Simulation summary

KCu2TaS4 [#40]; r²SCAN; non-SOC r2SCAN band gap 2.22 eV
potassium beryllium phosphate [#33]; r²SCAN; non-SOC r2SCAN band gap 6.07 eV
defect chalcopyrite zinc aluminum selenide; r²SCAN; non-SOC r2SCAN band gap 2.87 eV; vs experimental value: band gap = 3.68 eV (single crystal, 10 K, direct, from A exciton series limit, E||c, excitonic reflection spectra)
Cu2SiTe3 [#43]; r²SCAN; non-SOC r2SCAN band gap 0.33 eV